Simulation summary

[DFT-r2SCAN] Ta₇IrHf₄Ba₆Tl₆O₃₆ in R3̄m: total magnetic moment per atom = 0.00 μB/atom
[DFT-r2SCAN] GaHfN2 in C2/m: ρ_calc = 8.98 g/cc, energy relative to competing phases = 65 meV/atom, cohesive energy = 5.94 eV atom⁻¹, electronic density of states at the Fermi level N(E_F) = 0.12 per eV per atom
[r²SCAN+rVV10] RhTe2 in Pnma, no spin: ρ_calc = 8.20 g/cc, cohesive energy = 4.08 eV atom⁻¹, electronic density of states at the Fermi level N(E_F) = 0.423 per eV per atom; vs expt.: RhTe2 (pyrite, Pa-3): density = 8.89 g/cm³ (polycrystal, X-ray density from lattice parameter)
[DFT-PBEsol] Fe₃C₄H₆S₃ in C2/m: formation energy per atom = -0.33 eV atom⁻¹
[DFT-PBEsol] Nb4Mn6CoSi in P-3m1, (11-22) surface, no spin: work function φ = 4.47 eV
[DFT-r2SCAN] Ga₂TaTiHf₂ in P4̄m2: K_0 = 137 GPa
[DFT-r2SCAN] Zr₂SrO₅ in P1: formation energy per atom = -3.61 eV atom⁻¹
[DFT-PBEsol] Ti4MoNi3 in Cmcm, (401) surface: work function φ = 4.23 eV
[r²SCAN+U] NiSO4 in Cmcm, (011) surface: surface energy γ = 0.66 J/m²
[r²SCAN+rVV10] LaSbO₄ in P2₁/c: ρ_calc = 6.18 g/cc, cohesive energy = 5.70 eV atom⁻¹
[DFT-r2SCAN] CoPd5Ge3 in Amm2: formation energy per atom = -0.40 eV atom⁻¹
[r²SCAN+U+rVV10] CuFeO₃H₂F in P1: shear modulus μ = 58 GPa, tensile modulus = 151 GPa
[r²SCAN+rVV10] MoMg₂Se₃ in P1 (remark: the magnetic order is undecided): maximum local magnetic moment = 1.57 μB, J_s = 0.00 T
[DFT-r2SCAN] Cu₃RuMnAs in P2₁/m: formation energy per atom = -0.14 eV atom⁻¹
[DFT-r2SCAN] MoMn4Ru3 in P-6m2 (remark: the magnetic order is undecided): maximum local magnetic moment = 3.59 μB, J_s = 0.01 T, unsigned degree of spin polarisation at E_F = 18 %, energy of the lowest non-ferromagnetic order relative to the ferromagnetic state = -221 meV per magnetic atom
[r²SCAN+U] RuFeNiMgO₆ in R3: total magnetic moment per atom = 0.60 μB/atom
[AFQMC on cohesion (against r²SCAN+rVV10)] BrF₅ in Cmc2₁: AFQMC correction to the cohesive energy = -0.25 eV atom⁻¹
[r²SCAN+rVV10] HgNaAs in I4/mmm: ρ_calc = 4.95 g/cc, energy relative to competing phases = 83 meV/atom, cohesive energy = 1.90 eV atom⁻¹
[r²SCAN+rVV10] BSe in P6₃/mmc, nonmagnetic calculation: volume per atom = 16.2 Å³/atom
[DFT-r2SCAN] CoFe₃Sc₂ in P6₃/mmc: shear modulus μ = 73 GPa, tensile modulus = 183 GPa
[G0W0@HSE06 with spin-orbit coupling] SnCa₂ in P4/nmm: E_inv (G0W0, negative for inverted bands) = 0.82 eV, G0W0 class margin = 0.82 eV
[DFT-r2SCAN] Os₃RuO₈ in Immm: K_0 = 278 GPa
[r²SCAN+rVV10] CoAu2Te5 in P-1 (remark: the magnetic order is undecided): maximum local magnetic moment = 0.14 μB, J_s = 0.00 T, unsigned degree of spin polarisation at E_F = 14 %, energy of the lowest non-ferromagnetic order relative to the ferromagnetic state = 0.0 meV per magnetic atom
[DFT-r2SCAN] MoCu₂O₆ in Pbcn: maximum local magnetic moment = 0.83 μB, J_s = 0.00 T, energy of the lowest non-ferromagnetic order relative to the ferromagnetic state = -17 meV per magnetic atom